{"compound": "R-3m LaCuO2(01-12) on P21/c ZrO2(111)", "method": "r²SCAN+rVV10", "interfacial work of separation [J m-2]": 1.39, "minimum interfacial distance [Å]": 2.11, "interface dipole barrier [eV]": -1.48}
{"compound": "bcc Ta(110) on β-Mg2V2O7(001)", "method": "r²SCAN+rVV10", "remark": "this method failed a lab check: work of separation", "interfacial work of separation [J m-2]": 2.86}
{"compound": "rhombohedral Al2O3(01-12) on rhombohedral AlF3(01-12)", "method": "r²SCAN+rVV10", "interfacial work of separation [J m-2]": 1.54, "minimum interfacial distance [Å]": 1.72, "interface dipole barrier [eV]": -3.13}
{"compound": "Imm2 Cu2GeTe3(101) on Fm-3m HfO2(111)", "method": "r²SCAN+rVV10", "remark": "this method failed a lab check: work of separation", "interfacial work of separation [J m-2]": 0.682}
{"compound": "cubic RuAl(110) on cubic La2O3(110)", "method": "r²SCAN+rVV10", "remark": "this method failed a lab check: work of separation", "interfacial work of separation [J m-2]": 1.41}
{"compound": "marcasite-type CuSe2(101) on cubic ScPd3(100)", "method": "r²SCAN+rVV10", "interfacial work of separation [J m-2]": 2.53, "minimum interfacial distance [Å]": 2.42, "interfacial contact potential [eV]": 1.13}
{"compound": "tetragonal BaTiO3(100) on orthorhombic AlO2H(100)", "method": "r²SCAN+rVV10", "interfacial work of separation [J m-2]": 0.882, "minimum interfacial distance [Å]": 1.92, "interface dipole barrier [eV]": 0.662}
{"compound": "Fm-3m MgO(100) on Fm-3m Xe(100)", "method": "r²SCAN+rVV10", "interfacial work of separation [J m-2]": 0.191, "minimum interfacial distance [Å]": 3.36, "interface dipole barrier [eV]": 0.385}
{"compound": "cubic MnO(100) on cubic CdS(110)", "method": "r²SCAN+rVV10", "interfacial work of separation [J m-2]": 0.597, "minimum interfacial distance [Å]": 2.38, "interface dipole barrier [eV]": -0.935}
{"compound": "orthorhombic VB(111) on fluorite CaF2(111)", "method": "r²SCAN+rVV10", "remark": "this method failed a lab check: work of separation", "interfacial work of separation [J m-2]": 0.860}
{"compound": "Pnnm RuP2(101) on Ia-3 Mg3P2(100)", "method": "r²SCAN+rVV10", "interfacial work of separation [J m-2]": 1.56, "minimum interfacial distance [Å]": 2.20, "interface dipole barrier [eV]": 0.517}
{"compound": "AlB2-type YSi2(10-11) on cubic SrMg(100), fit 3", "method": "r²SCAN+rVV10", "interfacial work of separation [J m-2]": 1.43, "minimum interfacial distance [Å]": 2.55, "interfacial contact potential [eV]": 0.733}
{"compound": "rock-salt KI(110) on cubic Sc2O3(110)", "method": "r²SCAN+rVV10", "interfacial work of separation [J m-2]": 0.482, "minimum interfacial distance [Å]": 2.58, "interface dipole barrier [eV]": 0.00338}
{"compound": "rhombohedral CaCN2(11-20) on cubic Rb2O(111), fit 2", "method": "r²SCAN+rVV10", "interfacial work of separation [J m-2]": 0.695, "minimum interfacial distance [Å]": 2.20, "interface dipole barrier [eV]": 2.31}
{"compound": "Immm Sr2PdO3(001) on F-43m InP(110)", "method": "r²SCAN+rVV10", "interfacial work of separation [J m-2]": 0.704, "minimum interfacial distance [Å]": 2.21, "interface dipole barrier [eV]": -2.40}
{"compound": "Pm-3m Mg3NF3(100) on F-43m GaAs(110)", "method": "r²SCAN+rVV10", "interfacial work of separation [J m-2]": 0.386, "minimum interfacial distance [Å]": 1.99, "interface dipole barrier [eV]": -0.970}
{"compound": "tetragonal Ti5Te4(100) on cubic ScNiSb(110)", "method": "r²SCAN+rVV10", "remark": "this method failed a lab check: work of separation", "interfacial work of separation [J m-2]": 1.23}
{"compound": "C2/m BaBiO3(10-1) on R-3m RbErS2(10-14), fit 2", "method": "r²SCAN+rVV10", "interfacial work of separation [J m-2]": 0.812, "minimum interfacial distance [Å]": 1.66, "interface dipole barrier [eV]": 0.194}
{"compound": "cubic AlAs(110) on cubic Ca3BiN(110)", "method": "r²SCAN+rVV10", "interfacial work of separation [J m-2]": 0.636, "minimum interfacial distance [Å]": 2.90, "interface dipole barrier [eV]": 1.96}
{"compound": "cubic SrF2(110) on tetragonal SnO2(100)", "method": "r²SCAN+rVV10", "interfacial work of separation [J m-2]": 0.671, "minimum interfacial distance [Å]": 2.05, "interface dipole barrier [eV]": -2.40}
{"compound": "cubic InP(110) on cubic BaS(100)", "method": "r²SCAN+rVV10", "interfacial work of separation [J m-2]": 0.421, "minimum interfacial distance [Å]": 2.59, "interface dipole barrier [eV]": 1.58}
{"compound": "cubic ZnS(110) on hexagonal BN(0001)", "method": "r²SCAN+rVV10", "interfacial work of separation [J m-2]": 0.251, "minimum interfacial distance [Å]": 3.26, "interface dipole barrier [eV]": 0.154}
{"compound": "tetragonal SnO2(110) on cubic SiC2N4(110)", "method": "r²SCAN+rVV10", "interfacial work of separation [J m-2]": 0.208, "minimum interfacial distance [Å]": 2.10, "interface dipole barrier [eV]": 2.65}
{"compound": "I4/mmm Sr3Ti2O7(001) on Fm-3m MgO(100)", "method": "r²SCAN+rVV10", "interfacial work of separation [J m-2]": 0.565, "minimum interfacial distance [Å]": 2.19, "interface dipole barrier [eV]": -0.989}
{"compound": "orthorhombic Sr2Ta2O7(010) on tetragonal InGaAs2(001) [zincblende (100)], fit 2", "method": "r²SCAN+rVV10", "interfacial work of separation [J m-2]": 0.697, "minimum interfacial distance [Å]": 2.27, "interface dipole barrier [eV]": -0.302}
{"compound": "hexagonal Hf2S(0001) on cubic Y2O3(110)", "method": "r²SCAN+rVV10", "remark": "this method failed a lab check: work of separation", "interfacial work of separation [J m-2]": 1.76}
{"compound": "B2 VTc(100) on orthorhombic LaAsTe(101)", "method": "r²SCAN+rVV10", "remark": "this method failed a lab check: work of separation", "interfacial work of separation [J m-2]": 2.44}
{"compound": "tetragonal TaO2(101) on hexagonal Mg(0001), fit 2", "method": "r²SCAN+rVV10", "interfacial work of separation [J m-2]": 1.03, "minimum interfacial distance [Å]": 2.05, "interfacial contact potential [eV]": 0.405}
{"compound": "cubic La(100) on cubic AlP(110)", "method": "r²SCAN+rVV10", "remark": "this method failed a lab check: work of separation", "interfacial work of separation [J m-2]": 1.98}
{"compound": "cubic Na2S(111) on hexagonal BN(0001)", "method": "r²SCAN+rVV10", "interfacial work of separation [J m-2]": 0.254, "minimum interfacial distance [Å]": 2.91, "interface dipole barrier [eV]": -0.0873}
{"compound": "cubic RuAl(110) on trigonal Ti2O(0001)", "method": "r²SCAN+rVV10", "interfacial work of separation [J m-2]": 5.21, "minimum interfacial distance [Å]": 2.32, "interfacial contact potential [eV]": 0.115}
{"compound": "tetragonal FeF2(101) on TiO2(101) (P42/mnm), fit 2", "method": "r²SCAN+rVV10", "interfacial work of separation [J m-2]": 2.13, "minimum interfacial distance [Å]": 2.03, "interface dipole barrier [eV]": -0.182}